First-principles data

RbUTaO$_6$ (space group Imma); r2SCAN shifted to the HSE06 gap; index of refraction for a-polarized light (589 nm): 2.05; refractive index n along [010] at λ = 589 nm: 2.04; RI at 589 nm (along c): 2.02
AuAsP$_2$O$_8$ (space group C2/m); r2SCAN shifted to the HSE06 gap; index of refraction at 34° to the a-axis for a wavelength of 589 nm: 1.73; refractive index n along [010] at λ = 589 nm: 1.73; index of refraction at 589 nm for light polarized 44° from the c-axis: 1.83
elpasolite Rb$_2$KFeF$_6$; r2SCAN+U; nearest-neighbour bond length d(Fe–F): 1.94 Å; nearest-neighbour bond length d(K–F): 2.50 Å; nearest-neighbour bond length d(Rb–F): 3.15 Å
C15H12N2O4S (space group P-1); r2SCAN+rVV10; mean atomic volume: 9.5 Å³ per atom
Sr$_2$Pd$_3$Ga$_2$ (space group C2/m); r2SCAN; Re(ε) at 633 nm: -4.6; absorptive part ε$_2$ of the complex permittivity for 633 nm light: 9.6
KLiTe (space group P4/nmm); HSE06; calculated energy gap: 3.37 eV
SrPt2Sn4 (space group Pnma); r2SCAN; mean atomic volume: 22.9 Å³ per atom
Au1 Te2 Zr6 (space group P-62m); r2SCAN; Re(ε) at 633 nm: 0.27; absorptive part ε$_2$ of the complex permittivity for 633 nm light: 21
Sc$_2$CoNiGa (space group Imm2); r2SCAN; 4s orbital population per Ga atom (occupied states): 1.3; centroid of the occupied Ga 4s PDOS (E$_F$ = 0): -7.13 eV; 4p orbital population per Ga atom (occupied states): 2.7; centroid of the occupied Ga 4p PDOS (E$_F$ = 0): -2.98 eV
C$_4$H$_7$NO$_2$S (space group P2$_1$2$_1$2$_1$); r2SCAN+rVV10; 2p orbital population per N atom (occupied states): 3.6; centroid of the occupied N 2p PDOS (E$_{VBM}$ = 0): -7.24 eV; 3p orbital population per S atom (occupied states): 4.0; centroid of the occupied S 3p PDOS (E$_{VBM}$ = 0): -2.17 eV
SnSi$_2$O$_6$ (space group C2/c); r2SCAN; average atomic basin volume of tin from Bader analysis: 9.9 Å3; average atomic basin volume of silicon from Bader analysis: 2.7 Å3; average atomic basin volume of oxygen from Bader analysis: 15.5 Å3
Li$_3$TbBi$_2$S$_6$ (space group C2/m); r2SCAN shifted to the HSE06 gap; long-wavelength limit of the optical refractive index n$_∞$: 2.79; high-frequency dielectric constant: 7.79; index of refraction at 589 nm: 3.05; Δn(λ → ∞): 0.140; birefringence value (Δn) at λ = 589 nm: 0.192; Abbe number: 8.6
LaInSnBi (space group Pmmm); r2SCAN+rVV10; DOS at E$_F$ with SOC: 0.45 per eV per atom
BaIr$_2$O$_6$ (space group R3); r2SCAN; magnitude of m$_s$(O) with SOC: 0.05 Bohr magnetons
Cs$_2$Ce(AsO$_4$)$_2$ (space group I4$_1$/amd); r2SCAN; m$_h$* (ab plane): 2.1 m_0; hole eff. mass (c direction): 22 m_0
VPd$_5$Au$_2$ (space group I4/mmm); r2SCAN; average atomic basin volume of vanadium from Bader analysis: 10.0 Å3; average atomic basin volume of palladium from Bader analysis: 15.6 Å3; average atomic basin volume of gold from Bader analysis: 17.4 Å3